Simulation summary

compound & system & method & ΔZPE for reactant adsorption [eV] & ΔE$_{ZPE}$ (separated reactants → separated products) [eV] \\
\hline
α-cristobalite SiO2(101) with 4.9 single silanols per nm² & etch step (*O)ZrF3 + HF(g) → *OH + ZrF4(g) (HF breaking the last Zr-O back bond; once the site has reacted with 2 HF; Zr in place of the reacting Si atom; the site also has a dative bond to *OH), 1.63 nm² cell & r²SCAN+rVV10 & 0.08 & 0.04 \\